Calculations on an In atom (bonded to 6 O; 2.77 Å from the defect) at interstitial H (charge -1; as a hydroxyl; nearest metals Ga at 2.5 Å, Zn at 2.7 Å, In at 2.8 Å, Ga at 3.4 Å and Zn at 3.6 Å) in amorphous In-Ga-Zn oxide (In:Ga:Zn = 1:1:4) with r2SCAN meta-GGA (remark: such values missed their lab check, which had only other elements; a learned potential made the glass; metals trap two of the electrons, and in HSE06 such forms are almost never as stable as charge +1; includes a lasting rearrangement of the glass) yield a ¹¹⁵In C_Q of -209 MHz and a η (EFG) of 0.48.

With r2SCAN meta-GGA, we obtain for a Ga atom (neighbours O at 1.86, 1.90 and 1.98 Å; H at 1.55 Å; nearest metal Zn at 2.86 Å; 1.55 Å from the defect) at an O vacancy holding one H (charge -1; as H on metal; the missing O was bonded to 3 Ga; nearest metals In at 1.6 Å, Zn at 1.7 Å, In at 2.6 Å, Ga at 2.7 Å and Zn at 3.9 Å) in amorphous In-Ga-Zn oxide (In:Ga:Zn = 1:2:1) (remark: such values missed their lab check; a learned potential made the glass; metals trap two of the electrons, and in HSE06 such forms are almost never as stable as charge +1) a nuclear quadrupole coupling constant C_Q of ⁷¹Ga of -34.2 MHz and a η (EFG) of 0.31.

With RPBE, we obtain for the Σ43 (761)[-111] symmetric tilt grain boundary in bcc Nb (remark: not checked against measurements) a separation energy of 3.36 J m-2.

Calculations on the reaction C2H5S* → C2H5* + S* at a full inhibitor layer of ethanethiol (bound by EtSH → C2H5S* + ½ H2; 6.3 per nm²) on bare ruthenium(0001) (in-plane cell area 1.57 nm²) with RPBE//r²SCAN+rVV10 (remark: r2SCAN+rVV10 missed its lab check on layers' densities and losses; its electronic state is in doubt) yield a ΔE‡ of 0.95 eV.

Calculations on adsorbed TaF3 on Al-terminated Al3Ta(110) with optB88-vdW//rev-vdW-DF2 (remark: the same calculation in rev-vdW-DF2 missed its lab check on binding energies) yield a ΔG of adsorption at 200 °C and a pressure of 10 Pa, harmonic adsorbate model of -2.02 eV, a ΔG of adsorption at 300 °C and a pressure of 10 Pa, harmonic adsorbate model of -1.75 eV and a ΔG of adsorption at 400 °C and a pressure of 10 Pa, harmonic adsorbate model of -1.48 eV.

With CCSD(T)//ωB97X-D3(BJ), we obtain for dissociative electron ionisation of isolated P(NH2) (products: P⁺, NH2, 2 e⁻) (remark: not checked against measurements; a ground state's spin is unsure) a thermochemical threshold at 0 K of 13.48 eV.

Calculations on NH2* dissociation to NH* + H* on the TiN(100) surface exposing both N and Ti with optB88-vdW//rev-vdW-DF2 (remark: the same calculation in rev-vdW-DF2 missed its lab check) yield an E_a from the adsorbed reactant of 1.65 eV.

Calculations on gas-phase OH elimination from Cr(OH)2⁻ yielding Cr(OH)⁻ with ωB97M-V//ωB97X-D3(BJ) (remark: not checked against measurements) yield an energy change on dissociation at 0 K of 4.18 eV.

With ωB97M-V/SMD//B3LYP-D4 with no outer waters, we obtain for the aqueous conversion of [RuO3(OH)(H2O)] (trigonal bipyramidal, doublet) to [RuO3(OH)] (tetrahedral, doublet) (reaction balanced with liquid water) (remark: not checked against measurements) a standard Gibbs free energy change at 25 °C of -4.1 kJ mol⁻¹.

With scalar-relativistic r²SCAN, we obtain for an isolated pair of neutral Hf and Bi atoms (lowest electronic state found, classical scattering by the repulsive part of the potential, Hf striking Bi at rest, by laboratory energy) (remark: not checked against measurements) a nuclear stopping cross section at 185 eV of 558 eV Å², a nuclear stopping cross section at 556 eV of 1080 eV Å², a nuclear stopping cross section at 1854 eV of 2110 eV Å² and a nuclear stopping cross section at 5562 eV of 3680 eV Å².

Calculations on the Sc_Al substitutional defect at the coincidence interface between Al3Sc(111) and O-terminated SiO2(0001) (α-quartz) (antisite replacing Al, d = 0.9 Å from the interface plane, antisite density 1/0.87 nm⁻², coincidence cell 3:4, twist 30°, ε(SiO2) = 1.7%, 1.7%) with r2SCAN meta-GGA (remark: not checked against measurements; an idealized interface, with no sites tried inside the SiO2; the partner has distorted; a lower structure may exist) yield an E_seg vs. substitutional solute in bulk Al3Sc (E_seg < 0: segregation favored) of -1.08 eV.

With HSE06 at r²SCAN's lattice, we obtain for a defect pair of hydrogen in an interstitial position and scandium substituting for hafnium in HZO (HfZrO4) [No. 7] (polar orthorhombic phase, Hf and Zr in alternate (001) planes, charge +1, C1 symmetry, local vibrational mode: the highest of 3, mainly a stretch of O-H) a wave number within the harmonic approximation of 3590 cm⁻¹.